orthorhombic Se in Pmma, (001) in-plane biaxial strain of +1.5% by r2SCAN+D3(BJ) => distance from selenium to the furthest atom in its first coordination sphere 2.741 Å, (001) out-of-plane strain -1.484 %
orthorhombic ordered Mo<sub>0.75</sub>W<sub>0.25</sub>Se<sub>2</sub> in Imm2, (010) in-plane biaxial strain of +3.6% by PBE+D3(BJ) => distance from selenium to the furthest atom in its first coordination sphere 2.561 Å, (010) out-of-plane strain -1.373 %
monoclinic PbGe<sub>3</sub>Se<sub>4</sub> in Cm, (010) in-plane biaxial strain of -2% by PBEsol => distance from selenium to the furthest atom in its first coordination sphere 3.029 Å, (010) out-of-plane strain 1.097 %
PtPdSe4 in P21/c, +1% biaxial strain in the (001) plane by rev-vdW-DF2 => distance from selenium to the furthest atom in its first coordination sphere 2.476 Å, (001) out-of-plane strain -0.384 %
monoclinic ordered GeSe<sub>0.375</sub>Te<sub>0.625</sub> in Cm, (001) in-plane biaxial strain of +1.5% by r²SCAN => distance from selenium to the furthest atom in its first coordination sphere 3.347 Å, (001) out-of-plane strain -1.212 %
orthorhombic LuAgSe<sub>2</sub> in P2<sub>1</sub>2<sub>1</sub>2<sub>1</sub>, +2.4% strain applied along the [100] axis by r²SCAN => distance from selenium to the furthest atom in its first coordination sphere 2.847 Å
orthorhombic Pb<sub>3</sub>SeO<sub>6</sub> in Cmcm, at a pressure of 3 GPa by r2SCAN+rVV10 => distance from selenium to the furthest atom in its first coordination sphere 1.647 Å, relative volume variation -7.203 %
monoclinic Cr<sub>3</sub>Se<sub>4</sub>, +1% strain applied along the [010] axis by PBE => distance from selenium to the furthest atom in its first coordination sphere 2.662 Å, average lateral strain -0.284 %
SnGeSSe in Pm, -1% biaxial strain in the (001) plane by rev-vdW-DF2 => distance from selenium to the furthest atom in its first coordination sphere 2.815 Å, (001) out-of-plane strain 0.523 %
orthorhombic Cu<sub>3</sub>NbSe<sub>2</sub>S<sub>2</sub> in Cmm2, (001) in-plane biaxial strain of -0.5% by r²SCAN => distance from selenium to the furthest atom in its first coordination sphere 2.476 Å, (001) out-of-plane strain 0.168 %
monoclinic ordered MgS<sub>0.25</sub>Se<sub>0.75</sub> in Pm, -2.4% strain applied along the [001] axis by PBEsol => distance from selenium to the furthest atom in its first coordination sphere 2.581 Å, average lateral strain 0.883 %
ReW2TaSe8 in Pmm2, orthorhombic, under uniaxial strain of -0.8% in the [001] direction by PBE+D3(BJ) => distance from selenium to the furthest atom in its first coordination sphere 2.567 Å, average lateral strain 0.133 %
CsRbSc2Se4 in C2/m, -1.5% uniaxial strain along [001] by PBE => distance from selenium to the furthest atom in its first coordination sphere 2.780 Å, average lateral strain 0.371 %
orthorhombic Ti<sub>2</sub>TaMoSe<sub>8</sub> in Pmm2 by rev-vdW-DF2 => distance from selenium to the furthest atom in its first coordination sphere 2.601 Å
In6Se7 in P21/m, -1.5% biaxial strain in the (100) plane by PBEsol => distance from selenium to the furthest atom in its first coordination sphere 3.069 Å, (100) out-of-plane strain 1.303 %
monoclinic LuNbSe<sub>6</sub> in Pm, at a pressure of 1 GPa by PBE+D3(BJ) => distance from selenium to the furthest atom in its first coordination sphere 2.859 Å, relative volume variation -2.142 %